Computed values

1. platinum dialuminide (Fm-3m), fluorite, under uniaxial compressive stress in the [100] direction: RPBE (remark: past the first instability in r2SCAN) true stress in compression at 24% strain 56.4 GPa, true stress in compression at 26% strain 68.6 GPa, true stress in compression at 28% strain 82.4 GPa, true stress in compression at 30% strain 98.0 GPa